Computed values

Q: What does SevenNet-0 (machine-learned potential) give for ReFe$_2$Al (F$\bar{4}$3m, #216)?
A: The B$_0$ is 200 GPa.

Q: What does DFT-LDA give for CdO (Fm$\bar{3}$m, #225)?
A: The B$_0$ is 165 GPa.
In experiments on it, the bulk modulus is 148 GPa (monteponite, isothermal).

Q: What does MACE-MPA-0 (machine-learned potential) give for TiMoTaC$_3$ (P3m1, #156)?
A: The B$_0$ is 321 GPa.

Q: What does MACE-MPA-0+D3(BJ) (machine-learned potential) give for YGaSe$_3$ (Pnma, #62)?
A: The B$_0$ is 60 GPa.